First-principles data

Task: estimate the transition-state theory on rev-vdW-DF2//r²SCAN+rVV10 result for the reaction O-SnMe3* + H2O → O-SnMe2(OH)* + CH4 (co-reactant's ligand exchange; following O-H* + SnMe4 → O-SnMe3* + CH4; the grafted Sn is bonded to one O of the surface) on hydroxylated α-cristobalite SiO2(101) (single silanols, 4.9 OH/nm²) (1.63 nm² cell) (remark: r2SCAN+rVV10 missed its lab check on barriers).
Answer: log_10 k(300 °C) for barrier crossing by the adsorbed reactant (k in s⁻¹) 1.0 and log_10 k(400 °C) for barrier crossing by the adsorbed reactant (k in s⁻¹) 2.8